Calculated properties

At the DFT-r2SCAN level, orthorhombic Ni2 P3 V4 (space group Amm2) shows an elastic stiffness constant C44 of 123 GPa, an elastic stiffness constant C55 of 132 GPa and an elastic stiffness constant C66 of 123 GPa.
At the DFT-r2SCAN level, hexagonal Ge1 Hf3 Sb2 Zr3 (space group P-62m) shows a ρλ along the worst axis of 53.2 ×10⁻¹⁶ Ω m².
At the DFT-r2SCAN level, tetragonal Al8 Cr4 Sc1 (space group I4/mmm) shows an enthalpy of formation of -0.3 eV atom⁻¹.
According to DFT-r2SCAN, orthorhombic Pb1 Pr2 Zn5 (space group Cmcm) has an optical dielectric constant (real part, 633 nm) of 1.4 and an optical dielectric constant (imaginary part, 633 nm) of 19.
At the DFT-r2SCAN level, Sr2RuGaN (space group P4/mmm) shows a small-sphere absorption in water over the 400–700 nm range of 38 μm²/μm³ and a small-sphere absorption in water over the 700–1350 nm range of 5.8 μm²/μm³.
According to DFT-r2SCAN, EuNpO4 (space group R-3m) has an enthalpy of formation of -3.4 eV atom⁻¹.
At the r2SCAN+rVV10 level, orthorhombic Ce1 Rb1 Sc1 Se5 (space group Cmcm) shows a distance between nearest selenium atoms of 2.36 Å, a dNN(Sc–Se) of 2.68 Å, a dNN(Ce–Se) of 2.91 Å and a dNN(Rb–Se) of 3.46 Å.
According to r2SCAN+rVV10, Rb2Ag2PuS4 (space group C2/m) has an energy separation to the next valence band of the same spin of 0.00 eV.
At the r2SCAN+rVV10 level, orthorhombic technetium(VI) fluoride shows a mean atoms-in-molecules (AIM) charge on Tc of 2.96 e and a mean atoms-in-molecules (AIM) charge on F of -0.49 e.
According to DFT-r2SCAN, orthorhombic Ca2 In1 Si2 (space group Cmmm) has a D(EF) of 0.35 per eV per atom.
At the DFT-r2SCAN level, Sc3Ni4Ge2Si2 (space group Immm) shows a ρλ along the worst axis of 33.8 ×10⁻¹⁶ Ω m².
At the DFT-r2SCAN level, tetragonal Cu1 Ga2 Hf1 (space group P4/mmm) shows a Vzz at the Hf nucleus of 4.53 ×10²¹ V/m², a Hf-site field-gradient asymmetry parameter of 0.00, a magnitude of the Hf quadrupole coupling constant of 369 MHz, a highest ν_NQR(Hf) of 79.2 MHz, a Vzz at the Cu nucleus of 2.46 ×10²¹ V/m² and a Cu-site field-gradient asymmetry parameter of 0.00.
According to r2SCAN+rVV10, C15H7N3S2 (space group P21/m) has a density-of-states mass of conduction electrons of 11 m₀, an effective conduction band density of states (300 K) of 8.8e+20 cm⁻³, a CB1–CB2 separation of 0.00 eV, a mh of 5.0 m₀, an effective hole mass for density of states calculations of 5.4 m₀ and an effective valence band density of states (300 K) of 3.2e+20 cm⁻³.
At the DFT-r2SCAN level, orthorhombic Al10 Ca1 Mn2 (space group Cmcm) shows a Vzz at the Ca nucleus of 0.24 ×10²¹ V/m², a Ca-site field-gradient asymmetry parameter of 0.01, a magnitude of the Ca quadrupole coupling constant of 0.233 MHz, a highest ν_NQR(Ca) of 0.050 MHz, a Vzz at the Mn nucleus of 1.19 ×10²¹ V/m² and a Mn-site field-gradient asymmetry parameter of 0.79.
According to DFT-r2SCAN, tetragonal silver(II) sulphate (space group I-4) has a shear modulus μ of 21.8 GPa, an E of 52.5 GPa, a Poisson's ratio (μ) of 0.20, a density of 4.19 g/cm^3, a bulk modulus of elasticity of 26.3 GPa and a universal anisotropy factor AU of 2.4.
According to DFT-r2SCAN, PtCu2Au (space group Cmmm) has an unscreened plasma frequency of 6.32 eV, a root-mean-square Fermi velocity of 8.63 ×10⁵ m/s, a product of resistivity and mean free path of 10.9 ×10⁻¹⁶ Ω m², a minimum plasma frequency of 6.08 eV, a maximum plasma frequency of 6.56 eV and a ρλ along the most favorable axis of 10.2 ×10⁻¹⁶ Ω m².